Calculated properties

Within r2SCAN+rVV10, the etch step (*C)3SiH + H(g) → (*C)2SiH2 + *C• (H• breaking the Si-C back bond, from the Si side) on 4H-SiC(0001) surface with each topmost Si atom terminated by one H atom (0.98 nm² cell) (remark: on the hexagonally stacked one of this polytype's two terraces) is found to have a zero-point correction to the activation barrier (from the adsorbed state) of 0.13 eV, a zero-point correction to the transition-state energy (relative to the separated reactants) of 0.13 eV, a zero-point correction to the adsorption energy before reaction of 0 eV and a zero-point correction to the reaction energy (from the separated reactants to the product) of 0.19 eV.
the cleavage of the Si-N bond in Si(NH2)2F-NHSiH3 (a Si3N4 model cluster) by aqueous F⁻ (4 further explicit waters, etchant at 1 mol/L, associative path) was studied in r2SCAN-D4/SMD//B3LYP-D4 (remark: this method missed its lab check), where its Gibbs energy of the reactant complex relative to the separated reactants (25 °C) equals 14.5 kJ/mol, its Gibbs energy of the first transition state relative to the separated reactants (Si-O forms and H transfer, 25 °C) equals 60.0 kJ/mol, its Gibbs energy of the first intermediate relative to the separated reactants (adduct, 25 °C) equals 37.0 kJ/mol, its Gibbs energy of the second transition state relative to the separated reactants (2 H transfers, 25 °C) equals 41.1 kJ/mol, its Gibbs energy of the second intermediate relative to the separated reactants (adduct, 25 °C) equals -30.5 kJ/mol and its Gibbs energy of the third transition state relative to the separated reactants (Si-F forms, 25 °C) equals 37.4 kJ/mol.
An As-on-B antisite (As_B) in cubic BAs (in its lowest form at each charge) was studied in DFT (r2SCAN) (remark: not checked against measurements), where its transition level above valence band (+2/+1) equals 0.44 eV, its pressure coefficient of the transition level's height above the valence band (+2/+1) equals 3 meV/GPa and its pressure coefficient of the transition level's depth below the conduction band (+2/+1) equals -10 meV/GPa.
loss of the CH3N(CH3)CH2CHN(CH3)CH3 ligand from Co(CH3N(CH3)CH2CHN(CH3)CH3)* to the Co(0001) surface, leaving Co* was studied in RPBE//rev-vdW-DF2, where its activation barrier from the adsorbed reactant equals 0.93 eV.
Within optB88-vdW//r2SCAN+rVV10, the reaction N-H* + Ru(EtCp)(NC4H4) → N-Ru(EtCp)* + pyrrole (Ru(EtCp)(NC4H4) = (ethylcyclopentadienyl)(pyrrolyl)ruthenium) on amorphous Si3N4 film surface with NH2 and NH site densities of 4.3 and 4.3 nm⁻², respectively (1.16 nm² cell) (remark: r2SCAN+rVV10 missed its lab check on barriers; its edge-sharing tetrahedra may be unusually reactive; one patch of a glass that a learned potential made; the slab has a lower form) is found to have an activation barrier (from the adsorbed state) of 1.17 eV and a transition-state energy (relative to the separated reactants) of 0.04 eV.
Within PBEsol on r2SCAN+rVV10 geometries, perovskite SrHfO3 with 1 Mg for Hf and 1 O vacancy in 8 formula units (lowest arrangement found, stress-free, space group P1, pseudocubic axes a ≤ b ≤ c) (remark: this method missed its lab check) is found to have an optical permittivity along a of 4.32, an optical permittivity along b of 4.29 and an optical permittivity along c of 4.30.
Within DFT (LDA), SrTiO3 perovskite ((110) film clamped to the lattice of SrRuO3, space group Cc, pseudocubic axes a ≤ b) (remark: not checked against measurements) is found to have a lattice constant a of 3.853 Å, a lattice constant b of 3.853 Å, a lattice constant c of 3.864 Å, a volume per formula unit of 57.37 Å³, a mean bond angle at the anions that join octahedra of 170.7 degrees and a largest deviation of a cell angle from 90° of 0.3 degrees.
A Zn atom (neighbours O at 1.92, 1.99 and 2.14 Å; H at 1.66 Å; nearest metal Ga at 2.94 Å; 1.66 Å from the defect) at an O vacancy holding two H (charge 0; as two H on metals; the missing O was bonded to 3 In and 1 Zn; nearest metals Zn at 1.9 Å, In at 2.2 Å, In at 2.2 Å, In at 2.3 Å and Ga at 3.1 Å) in amorphous InGaZnO4 cooled from the melt at 3 K/ps was studied in DFT (r2SCAN) (remark: such values missed their lab check; a learned potential made the glass), where its quadrupole coupling C_Q of ⁶⁷Zn equals 18.7 MHz and its field-gradient asymmetry η equals 0.27.